Calculated properties

* ScSb3Se4Te2 [No. 8], 2D form, 1-layer: DFT-LDA theoretical E_g 0.88 eV
* PtAu4Ag [Cmc21], (010) surface, 14.8 Å film: DFT-LDA (remark: doubtful: it includes the strain energy of another functional's geometry) surface energy γ 1.35 J m-2
* Cs5CuBi2 [No. 166], (10-10) slab, 9.3 Å thick: optB88-vdW (remark: doubtful: it includes the strain energy of another functional's geometry) surface energy γ 0.34 J m-2
* KZrF5 [No. 71], (001) slab, 13.7 Å thick: r²SCAN electron affinity χ 3.23 eV
* Ca3RhZn3 [No. 2], Ga on the Zn site (3-fold site), 1 out of 12: r²SCAN+SOC (remark: doubtful: it includes the strain energy of another functional's geometry) energy of substitution -0.62 eV
* Ag5SnSe6 [C2/m]: OFR2 theoretical E_g 0.00 eV
* CuBiSF2 [No. 63]: r²SCAN mean atomic volume 17.7 Å³ per atom
* europium(II) chloride [No. 62], (010) slab, 8.8 Å thick: GGA-PBEsol average nearest-neighbor distance 2.838 angstrom, z_max − z_min of the slab's atomic positions 9.681 angstrom, shortest interatomic distance d_min 2.838 angstrom
* Cs2RbKCd4Sb2As2 [No. 1]: HSE enthalpy of mixing ΔH_mix from the P1 end members CsRbCd2SbAs and CsKCd2SbAs -0.371 meV atom⁻¹
* L12 Pd3Ag, (111) slab, 4.5 Å thick: rMS-RPBEl (remark: doubtful) average DOS within approximately ±0.2 eV of the Fermi level 1.259 states/eV per atom
* InGaAl2S6 [No. 146]: DFT-LDA bulk modulus 98 GPa
* Fe4Co3, film with its surfaces parallel to the (001) planes, ~10 Å thick ({100} of the parent cubic lattice), outermost Fe replaced by Cr: GGA-PBEsol magnetic moment per atom 2.32 μB per atom
* Ni3Si4 [No. 12]: GAM mean atomic volume 11.7 Å³ per atom
* hexagonal gadolinium oxide, Na on the Gd site, x_Na = 25%: GGA-PBEsol total spin moment per cell 19 μB, maximum site-projected spin moment 6.817 μB
* La2IrGe3 [Fmmm], Pd substituting for Ir, 1 in 4: GGA-PBEsol average DOS within approximately ±0.4 eV of the Fermi level 0.458 states/eV per atom
* CsSnFBr2 [No. 11], (010) slab, 10.9 Å thick: HSE theoretical lowest direct bandgap 3.140 eV